DFT results

Within the mean of r2SCAN and BEEF-vdW, the O/Zr(0001) system after a total O2 exposure of 3 L at T = 600 K is found to have a differential adsorption energy of atomic oxygen at the coverage reached of -6.04 eV and an average adsorption energy per O atom of -6.02 eV.
Within the mean of r2SCAN and BEEF-vdW, the O adlayer formed by exposing a monolayer of Ru on Pt(111) to 30 langmuir of O2 at 200 K is found to have a differential adsorption energy of atomic oxygen at the coverage reached of -2.01 eV and an average adsorption energy per O atom of -2.54 eV.